Task: estimate the r2SCAN on HSE06 geometries result for a native oxygen interstitial in ferroelectric orthorhombic HfO2 (charge +1, spin 1/2, about C1 symmetry, nucleus: O with 1 O at 1.32 Å and 2 Hf at 2.14 to 2.19 Å, part of the defect and with the most spin) (remark: this charge is never the stable one; the electron may be partly the host's own).
Answer: net spin on the atom (in its Voronoi cell) 0.440 electrons

Q: What does ωB97M-V//ωB97X-D3(BJ) give for electron-impact ion-pair formation from gas-phase SiH2(CO) giving SiH(CO)⁺ and H⁻ (remark: not checked against measurements)?
A: The thermochemical threshold energy at 0 K is 10.16 eV.